Simulation summary

Compound, Space group, Functional, Result
Rb2AgBiCl6, "P4/mmm, #123", PET-MAD-S 1.6 (machine-learned potential), ΔHf -1.49 eV/atom
InGa4AlN6, "P3m1, #156", mBJ, conduction-band effective mass 0.26 m0
WNbAl6, "P4/mmm, #123", PBE, volume 15.6 Å³/atom
VPtS2Se2, "C2/m, #12", HSEsol, maximum local spin moment 1.615 μ_B